formula, system, method, remark, (+1/0) charge transition level above the VBM of amorphous In₂O₃ [eV]
Cu_In with added H near the a-HfO₂/a-In₂O₃ interface, "3.2 Å deep in a-In₂O₃, measured from interface 1", HSE06, one site in one model; a metastable level; the glass itself may hold the carrier; its depth differs with its charge; not checked against measurements, 1.23